Task: estimate the r2SCAN+rVV10 result for chalcopyrite AuInTe₂.
Answer: formation energy -0.2 eV per atom

Q: What does r2SCAN+rVV10 give for LiZnSb (F-43m)?
A: The formation energy is -0.4 eV per atom.

Q: What does DFT (r2SCAN) give for K₂Ta₂WO₉ (Cm) (nonmagnetic calculation)?
A: The formation energy is -2.7 eV per atom.

Task: estimate the DFT (r2SCAN) result for CsSbAsF7 (P1).
Answer: formation energy -2.5 eV per atom

Q: What does DFT (r2SCAN) give for LuTi₃H₈ (Pm-3m)?
A: The formation energy is -0.6 eV per atom.

Task: estimate the DFT (r2SCAN) result for Re₂TcSi₂ (I4/mmm).
Answer: formation energy -0.3 eV per atom

Task: estimate the hybrid DFT (HSE06) result for MgGaGeN₃ (Cc).
Answer: formation energy -0.6 eV per atom

Q: What does DFT-PBEsol give for Pd₆Tl₂B (Fm-3m)?
A: The formation energy is -0.3 eV per atom.